Computed values

## non-crystalline InGaZnO4, O atom (bonded to 1 In, 1 Ga and 1 Zn; 3.92 Å from the defect) at an O vacancy holding one H (charge +1; as H on metal; the missing O was bonded to 2 Ga and 1 Zn; nearest metals Zn at 2.2 Å, Ga at 2.2 Å, Ga at 2.4 Å, Zn at 2.8 Å and Ga at 3.2 Å)
LAK on r2SCAN geometries results
remark: such values missed their lab check; a learned potential made the glass
NQCC C_Q for ¹⁷O: 3.06 MHz